Simulation summary

cubic Y$_3$InN (yttrium indium nitride) (Pm-3m); r²SCAN; total magnetic moment per atom: 0.00 μB/atom
monoclinic As1 Ge3 P2 (C2/m); rev-vdW-DF2; total magnetic moment per atom: 0.00 μB/atom
SiSe (Cmc21); r2SCAN+rVV10; total magnetic moment per atom: 0.00 μB/atom
tetragonal Fe-Ir compound Fe$_3$Ir (P4/mmm); r²SCAN; total magnetic moment per atom: 2.40 μB/atom
tetragonal Ag$_2$GaAlS$_4$ (silver gallium aluminum sulfide) (I-4); r²SCAN; total magnetic moment per atom: 0.00 μB/atom
tetragonal As1 Ba1 Cd1 F1 (P4/nmm); r2SCAN+rVV10; total magnetic moment per atom: 0.00 μB/atom
rhombohedral Fe-Co-Ga compound Fe$_3$Co$_2$Ga$_3$ (R3m); r²SCAN; total magnetic moment per atom: 1.24 μB/atom
Mn6NiGaN2 (Fm-3m); r²SCAN; total magnetic moment per atom: 2.11 μB/atom
orthorhombic Mn-Fe-Ga compound Mn$_3$Fe$_3$Ga$_2$ (Pmmm); r²SCAN; total magnetic moment per atom: 0.00 μB/atom
orthorhombic Sc7 Si2 Te2 (Imm2); r²SCAN; total magnetic moment per atom: 0.00 μB/atom
NbSn2 (Fddd); r²SCAN; total magnetic moment per atom: 0.00 μB/atom
tetragonal MoGe$_2$; r²SCAN; total magnetic moment per atom: 0.00 μB/atom
alpha-YSF; r2SCAN+rVV10; total magnetic moment per atom: 0.00 μB/atom
orthorhombic Ca$_5$Ga$_2$As$_6$ (calcium gallium arsenide) (Pbam); r²SCAN; total magnetic moment per atom: 0.00 μB/atom
chalcopyrite ZnGeAs$_2$; r²SCAN; total magnetic moment per atom: 0.00 μB/atom
KOs2O6 (Fd-3m); r²SCAN; total magnetic moment per atom: 0.00 μB/atom